Calculated properties

| formula | space group | system | theory | calculated band gap [eV] |
|---|---|---|---|---|
| MgNiSn2O6 | R3 | - | r²SCAN | 2.17 |
| CrMn2Cu | Fm-3m | - | r²SCAN | 0.00 |
| BaNiTe2O8 | R-3 | spin spiral, turn angle 120° | PBEsol0 | 3.12 |
| Y2Se3 | P-3m1 | - | HISS | 2.17 |
| Pt10PbGe | Pmmm | on the lattice of Pt10SnPb | HISS | 0.00 |
| ordered Ga0.8Al0.2As0.6Sb0.4 | Imm2 | - | HSE06 | 1.01 |
| ordered PbSn3Se3.5S0.5 | Cm | (010) biaxial strain, ε = -2% | HSE06 | 0.83 |
| W2RuCo3 | R-3m | same cell size and shape as Nb2RuCo3 | TM | 0.00 |